compound	system	method	remark	Zr 3d5/2 binding energy shift relative to the substrate peak [eV]
clean monoclinic ZrO2(-111) surface	surface Zr atom (bonded to 6 O, and to N of the adsorbate; 1.3 Å below the adsorbate-free surface's top heavy atom) beside intact adsorbed NMe3, at a coverage of 0.75/nm²	HSE06 ΔSCF on r2SCAN+rVV10 geometries	its lab check passed, but had no case like this; less sure for a transition metal in a compound	0.00